Simulation summary

Within vdW-DF-C09, Cu substituting for Sn in ilmenite zinc tin trioxide (1 in 8) is found to have a total spin moment per cell of 1 μB and a max. atomic spin moment m$_{s}$ of 0.399 μB.
Ag substituting for Cu (site 5 of 5) in Sc5Cu5O13 (P1) (1 in 10) was studied in AK13, where its total spin moment per cell equals 4.001 μB and its max. atomic spin moment m$_{s}$ equals 0.557 μB.
Within DFT-PBEsol, Er substituting for Nb in ilmenite-type LiNbO3 (R-3) (1 in 8) (remark: doubtful: the cells may differ in a second way, such as a distortion that only some of them made, so their differences needn't come from the stated change) is found to have a total spin moment per cell of 5 μB.
Within DFT (r2SCAN), Mn substituting for Li in KLi$_{2}$As (Pmmn) (1 in 32) (remark: doubtful: the moment doesn't fit the electron count, so bands are partly filled on this k-mesh) is found to have a total spin moment per cell of 4.248 μB and a max. atomic spin moment m$_{s}$ of 4.007 μB.
Cd$_{5}$HgSbSe$_{5}$ (R3) (close pair) was studied in DFT-PBEsol (remark: doubtful), where its total spin moment per cell equals 0.116 μB and its max. atomic spin moment m$_{s}$ equals 0.026 μB.
Within PBEsol+U, Ag substituting for Pd in RaPdO$_{3}$ (P6$_{3}$mc) (1 in 6) is found to have a total spin moment per cell of 0.999 μB and a max. atomic spin moment m$_{s}$ of 0.292 μB.
A neutral Ba vacancy (site 2 of 2) in BaSb (P$\bar{6}$2m) (36-atom cell) was studied in HISS (remark: doubtful), where its total spin moment per cell equals 2 μB.
Sb substituting for Mg in orthorhombic MgSiN2 (Pna21) (1 in 8) was studied in DFT-PBEsol, where its total spin moment per cell equals 1 μB and its max. atomic spin moment m$_{s}$ equals 0.193 μB.
Within r²SCAN+rVV10, Al substituting for Sn in Sr4HgSn2 (R-3m) (1 in 8) (remark: doubtful) is found to have a total spin moment per cell of 0.998 μB and a max. atomic spin moment m$_{s}$ of 0.304 μB.
A neutral Zn vacancy (site 2 of 3) in HgZn$_{3}$S$_{3}$Te (R3m) (32-atom cell) was studied in OFR2 (remark: doubtful), where its total spin moment per cell equals 0.221 μB and its max. atomic spin moment m$_{s}$ equals 0.028 μB.
Within DFT (r2SCAN), C substituting for Zn in LiNbO3-type zinc metatitanate (1 in 8) (remark: doubtful: two programs disagree under PBEsol) is found to have a total spin moment per cell of 2 μB and a max. atomic spin moment m$_{s}$ of 0.439 μB.
Eu substituting for Sr (6-fold site) in Sr2RuAgO6 (R3) (1 in 8) was studied in hybrid DFT (HSE06), where its total spin moment per cell equals 11 μB and its max. atomic spin moment m$_{s}$ equals 5.925 μB.
A neutral Li interstitial in Y3AlO6 (R-3) (40-atom cell) was studied in AM05 (remark: doubtful), where its total spin moment per cell equals 0.400 μB and its max. atomic spin moment m$_{s}$ equals 0.036 μB.
The neutral Li interstitial in NbVI$_{6}$ (P$\bar{3}$1m) (24-atom cell) was studied in DFT (LDA) (remark: doubtful: the moment doesn't fit the electron count, so bands are partly filled on this k-mesh), where its total spin moment per cell equals 9.577 μB and its max. atomic spin moment m$_{s}$ equals 2.069 μB.
Within rVV10, Cu substituting for Mo in 2H-molybdenum(IV) sulfide (P6$_{3}$/mmc) (25% Cu) (remark: doubtful) is found to have a total spin moment per cell of 0.157 μB and a max. atomic spin moment m$_{s}$ of 0.044 μB.
Neutral antisite Ta on the Mo sublattice (next to 6 Se) in Ta$_{2}$Mo$_{2}$Se$_{5}$Te$_{3}$ (P3m1) (36-atom cell) was studied in mBEEF (remark: doubtful), where its total spin moment per cell equals 5.202 μB.